First-principles data

Crystal, Space group, Theory, Result
SnSi₅Ge₆, P-4m2, MACE-MPA-0 (machine-learned potential), G_Hill 34.14 GPa; polycrystalline Young's modulus (Hill) 87.93 GPa; second-order elastic constant C11 122.1 GPa; second-order elastic constant C12 34.20 GPa; second-order elastic constant C13 52.45 GPa; second-order elastic constant C33 99.09 GPa
CrMo5Si2, P-4m2, MACE-MPA-0 (machine-learned potential), G_Hill 115.2 GPa; polycrystalline Young's modulus (Hill) 302.5 GPa; highest zone-center phonon frequency of the computed cell 331.8 1/cm; mixing energy relative to Cr₃Si and Mo₃Si in the Pm-3n structure 30.60 meV per atom; ν_VRH 0.312; longitudinal wave velocity of the polycrystalline aggregate 7.093 km/s
MoTaW₁₂, P-1, PET-OMat-S (machine-learned potential), G_Hill 130.9 GPa; polycrystalline Young's modulus (Hill) 340.4 GPa; highest zone-center phonon frequency of the computed cell 244.0 1/cm; mixing energy relative to W₆Mo and W₆Ta in the C2/m structure -10.25 meV per atom; ν_VRH 0.300; longitudinal wave velocity of the polycrystalline aggregate 5.029 km/s
Sn₅SiGe₆, P31m, GFN1-xTB (tight binding), G_Hill 24.22 GPa; polycrystalline Young's modulus (Hill) 64.91 GPa; highest zone-center phonon frequency of the computed cell 343.0 1/cm; mixing energy relative to SiGe and SnGe in the P63mc structure -24.21 meV per atom
In₂Sc₂YN₅, R-3m, PET-OMAD-S (machine-learned potential), G_Hill 110.6 GPa; polycrystalline Young's modulus (Hill) 274.9 GPa; second-order elastic constant C11 339.9 GPa; second-order elastic constant C12 106.6 GPa; second-order elastic constant C13 92.90 GPa; second-order elastic constant C33 339.3 GPa
CdMgO₂, P4/mmm, PBE+D3(BJ), G_Hill 71.45 GPa; polycrystalline Young's modulus (Hill) 182.4 GPa; mixing energy relative to CdO and MgO in the Fm-3m structure 139.9 meV per atom; ν_VRH 0.276; longitudinal wave velocity of the polycrystalline aggregate 6.242 km/s; transverse acoustic velocity vT in polycrystalline form 3.471 km/s
HfZrSi2S2, Imma, PBEsol, G_Hill 93.70 GPa; polycrystalline Young's modulus (Hill) 230.6 GPa; highest zone-center phonon frequency of the computed cell 426.7 1/cm; mixing energy relative to ZrSiS and HfSiS in the P4/nmm structure 0.305 meV per atom; ν_VRH 0.230; longitudinal wave velocity of the polycrystalline aggregate 6.371 km/s
SnGeSi6O16, C2/m, SevenNet-l3i5 (machine-learned potential), G_Hill 160.3 GPa; polycrystalline Young's modulus (Hill) 398.7 GPa; highest zone-center phonon frequency of the computed cell 890.1 1/cm; mixing energy relative to GeSi₃O₈ and SnSi₃O₈ in the C2/m structure 12.71 meV per atom
Zn₂HgCd₂Se₄S, Cm, Stillinger-Weber (force field), G_Hill 29.74 GPa; polycrystalline Young's modulus (Hill) 77.17 GPa; highest zone-center phonon frequency of the computed cell 418.2 1/cm; mixing energy relative to Cd₂HgZn₂S₅ and Cd₂HgZn₂Se₅ in the Cm structure 2.044 meV per atom
Al₄ZnMgO₈, F-43m, r2SCAN+D3(BJ)-ATM, G_Hill 109.1 GPa; polycrystalline Young's modulus (Hill) 278.9 GPa; highest zone-center phonon frequency of the computed cell 782.0 1/cm; mixing energy relative to MgAl₂O₄ and ZnAl₂O₄ in the Fd-3m structure -1.397 meV per atom; ν_VRH 0.279; longitudinal wave velocity of the polycrystalline aggregate 9.284 km/s
Pt₃PdGe₂Si₂, Pm, PET-OMat-S (machine-learned potential), G_Hill 51.37 GPa; polycrystalline Young's modulus (Hill) 138.2 GPa; highest zone-center phonon frequency of the computed cell 381.2 1/cm; mixing energy relative to Pt₂GeSi and Pd₂GeSi in the Pmn21 structure -9.988 meV per atom
Al₄As₃P, P-43m, PBE+D3(BJ), G_Hill 42.19 GPa; polycrystalline Young's modulus (Hill) 106.9 GPa; highest zone-center phonon frequency of the computed cell 401.4 1/cm; mixing energy relative to AlAs and AlP in the F-43m structure 5.381 meV per atom; ν_VRH 0.266; empirically predicted hardness HV 6.371 GPa